Calculated properties

Within r²SCAN, Al_i diffusion along the CsCl-type RhAl Σ5 (310)[001] symmetric tilt boundary (remark: not checked against measurements) is found to have a migration energy along [001] of 1.28 eV. The v(Ti) defect in TiSi (Pnma) was studied in PBEsol (remark: the same calculation in r2SCAN missed its lab check on diffusion in compounds), where its a-axis diffusion barrier equals 3.55 eV, its E_a for diffusion ∥ a, including the formation energy, stoichiometric material at 300 °C equals 5.94 eV, its b-axis migration barrier equals 3.08 eV, its b-axis diffusion activation energy, E_f + E_m, stoichiometric crystal at 300 °C equals 5.47 eV, its E_m along c equals 3.55 eV and its activation energy for diffusion along c (formation + migration), stoichiometric crystal at 300 °C equals 5.94 eV. Within PBEsol, a self-adatom on bcc Mo(310) (ideal cut) (remark: the same calculation in r2SCAN missed its lab check) is found to have a migration energy along [001] of 1.74 eV, an E_a (E_f + E_m) for diffusion along [001] of 2.12 eV, a migration energy perpendicular to [001] of 2.38 eV and an E_act for diffusion across [001] (formation energy + hopping barrier) of 2.76 eV. Within PBEsol on r²SCAN geometries, vacancy-assisted Pt migration in Ti₅Si₃ (P6₃/mcm) (on Ti's site, paired with a vacancy of Ti) (remark: not checked against measurements; a lower electronic state may exist; activation energies built on it missed their lab check) is found to have a migration energy along [001] of 2.84 eV, an upper bound on the migration barrier for three-dimensional diffusion of 3.10 eV and an energy of the highest solute–vacancy exchange transition state above the lowest-energy solute–vacancy pair of 2.42 eV. Within HSE06, migration of the Mg interstitial in GaAs (path: the lowest for long-range travel, charge +2) is found to have a barrier height for migration of 0.86 eV. diffusion of the Ni self-interstitial along the coincidence interface of Si-terminated NiSi2(111) with Ti-terminated TiN(111) (matched at 7:12 surface cells, rotated by 10.9°, TiN strained by -2.8% and -2.8%) was studied in RPBE (remark: the same calculation in r2SCAN missed its lab check; an idealized interface; a path might leave an antisite behind), where its migration energy along [-101] equals 1.47 eV, its migration energy along [1-21] equals 1.47 eV, its minimum migration barrier over directions, relative to the bulk value equals 0.07 eV and its migration barrier in the easiest direction minus the bulk's, plus the segregation energy equals -1.61 eV. Within PBEsol, migration of the Li interstitial in zinc-blende Si₀.₅Ge₀.₅ (F-43m) (an ordered alloy, path: the lowest for long-range travel, charge +1) (remark: not checked against measurements) is found to have a barrier height for migration of 0.55 eV. Migration of the Ag interstitial in W₂C (P-31m) was studied in optB86b-vdW on r²SCAN geometries (remark: not checked against measurements), where its migration barrier within the (001) plane equals 1.55 eV, its upper bound on the migration barrier for three-dimensional diffusion equals 3.50 eV and its highest saddle-point energy along the Ag diffusion path relative to bulk Ag equals 7.33 eV. Interstitial Lu in Al2Lu (Fd-3m) was studied in r²SCAN (remark: this method missed its lab check on diffusion in compounds; its lowest form is Lu on Al's site plus Al interstitial; a lower path may exist), where its barrier height for migration equals 1.44 eV, its Q (formation plus migration), stoichiometric crystal at 300 °C equals 6.43 eV and its migration barrier relative to the lowest metastable state along the path equals 0.07 eV. Within RPBE on r²SCAN geometries, Pt migration by the vacancy mechanism in RuAl (Pm-3m) (on Ru's site, paired with a vacancy of Ru) (remark: not checked against measurements; activation energies built on it missed their lab check) is found to have a migration barrier in all three dimensions of 2.21 eV and an energy of the highest solute–vacancy exchange transition state above the lowest-energy solute–vacancy pair of 2.18 eV. Within r²SCAN, B migration by the interstitial mechanism in hcp Ru (P63/mmc) (path: the lowest for long-range travel along one line) is found to have a barrier height for migration of 1.76 eV. Migration of the Au interstitial in TaSi₂ (P6₂22) was studied in optB86b-vdW on r²SCAN geometries (remark: not checked against measurements), where its migration energy along [100] equals 1.10 eV, its migration barrier in all three dimensions equals 1.10 eV and its highest saddle-point energy along the Au diffusion path relative to bulk Au equals 5.62 eV. Within HSE06, v(Ge)-mediated Ti(Ge) diffusion in rutile GeO₂ (path: the lowest for long-range travel along one line, charge -4) (remark: not checked against measurements) is found to have a barrier height for migration of 3.60 eV. the Mo adatom on Al-terminated A15 Mo3Al(210) (ideal cut, lowest-energy termination) was studied in PBEsol (remark: the same calculation in r2SCAN missed its lab check on pure metals' adatoms; a lower path may exist; this ideal face wouldn't be stable in equilibrium), where its migration energy perpendicular to [001] equals 2.59 eV and its activation energy Q for diffusion transverse to [001], formation plus migration, at exact stoichiometry and 300 °C equals 3.02 eV. Migration of the W interstitial in Ta₄N₃ (I4/mmm) (an ordered alloy) was studied in HSE06 on r²SCAN geometries (remark: not checked against measurements; a hybrid on so coarse a k-mesh is unreliable in a metal), where its migration barrier within the (001) plane equals 2.58 eV. diffusion of the Al self-interstitial along the metastable form of the coincidence interface of Al3Sc(111) with N-terminated wurtzite AlN(000-1) (matched at 4:13 surface cells, rotated by 13.9°, AlN strained by 3.2% and 3.2%) was studied in r²SCAN (remark: this method missed its lab check; an idealized interface; may depend on the cell's width; the clean interface may be only metastable), where its migration energy along [10-1] equals 1.63 eV, its migration energy along [-12-1] equals 1.63 eV, its minimum migration barrier over directions, relative to the bulk value equals 1.55 eV and its migration barrier in the easiest direction minus the bulk's, plus the segregation energy equals -1.39 eV. Within r²SCAN, Co migration by the interstitial mechanism in WSi2 (I4/mmm) (remark: not checked against measurements) is found to have a migration energy along [001] of 4.04 eV and an upper bound on the migration barrier for three-dimensional diffusion of 4.07 eV. Within r²SCAN, diffusion of the Al vacancy along the metastable form of the coincidence interface of Al-terminated θ-CuAl2(001) with N-terminated WC-type TaN(0001) (matched at 3:15 surface cells, rotated by 15°, TaN strained by 0.1% and -3.7%) (remark: this method missed its lab check; an idealized interface; the clean interface may be only metastable; a lower structure may exist) is found to have a migration energy along [010] of 1.79 eV, a migration energy along [-100] of 1.79 eV, a minimum migration barrier over directions, relative to the bulk value of 1.23 eV and a migration barrier in the easiest direction minus the bulk's, plus the segregation energy of -0.11 eV. V(Al)-mediated Si(Al) diffusion in sapphire (Al₂O₃) (path: the lowest for long-range travel within one plane, charge -2) was studied in PBEsol (remark: not checked against measurements), where its barrier height for migration equals 2.28 eV, its ΔV_m (> 0 if the migration barrier rises under compression) equals 4.4 Å3, its rate of change of the diffusion barrier with equibiaxial tensile strain in the (001) plane equals -58 meV/%, its lowest (signed) strain coefficient of the migration energy among orientations, under uniaxial tension along [100] equals -87 meV/% and its highest change in migration barrier per unit tensile strain over all orientations, uniaxial stress along [100] equals 42 meV/%. Within HSE06, diffusion of the Al interstitial or interstitialcy along the Σ5 (310)[001] symmetric tilt grain boundary in diamond-cubic Si (charge +1) (remark: not checked against measurements; no finite-size charge correction) is found to have a migration energy along [001] of 0.49 eV. Within RPBE on r²SCAN geometries, Ru migration by the vacancy mechanism in VN (P-6m2) (on N's site, paired with a vacancy of N) (remark: not checked against measurements; an upper bound; a lower path may be missing; activation energies built on it missed their lab check) is found to have a migration barrier within the (001) plane of 3.38 eV. Within RPBE, the Siᵢ defect in VSi₂ (P6₂22) (remark: the same calculation in r2SCAN missed its lab check on diffusion in compounds) is found to have a migration barrier perpendicular to the c axis of 0.74 eV, an E_a for diffusion in the a–b plane, formation energy included, stoichiometric material at 300 °C of 5.08 eV, an E_m along c of 0.74 eV and an activation energy for diffusion along c (formation + migration), stoichiometric crystal at 300 °C of 5.08 eV. Within RPBE, Sc_Al-V_Al pair in Al₃Sc (Pm-3m) (remark: the same calculation in r2SCAN missed its lab check on diffusion in compounds) is found to have a barrier height for migration of 1.00 eV and a Q (formation plus migration), stoichiometric crystal at 300 °C of 3.57 eV. Migration of the Mo interstitial in Ti₂AlC (P6₃/mmc) was studied in RPBE on r²SCAN geometries (remark: not checked against measurements), where its migration barrier within the (001) plane equals 0.73 eV and its highest saddle-point energy along the Mo diffusion path relative to bulk Mo equals 2.93 eV. Within RPBE on r²SCAN geometries, vacancy-assisted Cu migration in HfC (Fm-3m) (on C's site, paired with a vacancy of C) (remark: not checked against measurements; activation energies built on it missed their lab check) is found to have a migration barrier in all three dimensions of 3.22 eV and an energy of the highest solute–vacancy exchange transition state above the lowest-energy solute–vacancy pair of 1.64 eV. Within r²SCAN, vacancy-assisted Pt migration in NiAl (Pm-3m) (on Al's site, paired with a vacancy of Al) (remark: not checked against measurements; an upper bound; activation energies built on it missed their lab check) is found to have a migration barrier in all three dimensions of 2.38 eV and an energy of the highest solute–vacancy exchange transition state above the lowest-energy solute–vacancy pair of 1.17 eV. Migration of the Si interstitial in TiB₂ (P6/mmm) was studied in HSE06 on r²SCAN geometries (remark: not checked against measurements; a hybrid on so coarse a k-mesh is unreliable in a metal), where its migration barrier within the (001) plane equals 3.21 eV. a surface Si vacancy on Si-terminated LuSi(110) (CrB structure) (ideal cut, lowest-energy termination) was studied in PBEsol (remark: the same calculation in r2SCAN missed its lab check on pure metals' adatoms; a lower path may exist; uses lower magnetic states in which it wasn't relaxed), where its migration energy along [001] equals 0.87 eV, its total activation energy of diffusion (E_form + E_mig) in the [001] direction, stoichiometric crystal at 300 °C equals 1.32 eV, its migration energy perpendicular to [001] equals 2.23 eV and its activation energy Q for diffusion transverse to [001], formation plus migration, at exact stoichiometry and 300 °C equals 2.68 eV. Within HSE06 on r²SCAN geometries, Mo migration by the interstitial mechanism in TaN (P-6m2) (remark: not checked against measurements; a lower, disordered structure isn't counted; a lower path may be missing; a hybrid on so coarse a k-mesh is unreliable in a metal) is found to have a migration barrier within the (001) plane of 2.26 eV. Within HSE06, migration of the Ga interstitial in Ge (path: the lowest for long-range travel, charge +1) is found to have a barrier height for migration of 1.20 eV. Within r²SCAN, Ni migration by the vacancy mechanism in Nb2N (P-31m) (on Nb's site, paired with a vacancy of Nb) (remark: not checked against measurements; activation energies built on it missed their lab check) is found to have a migration barrier within the (001) plane of 2.95 eV, an upper bound on the migration barrier for three-dimensional diffusion of 3.07 eV and an energy of the highest solute–vacancy exchange transition state above the lowest-energy solute–vacancy pair of 1.58 eV. Migration of the Ti interstitial in Ta₂N (P-31m) was studied in PBEsol on r²SCAN geometries (remark: not checked against measurements; a lower, disordered structure isn't counted; a lower path may be missing), where its migration barrier within the (001) plane equals 0.83 eV, its migration barrier in all three dimensions equals 0.87 eV and its highest saddle-point energy along the Ti diffusion path relative to bulk Ti equals 7.79 eV.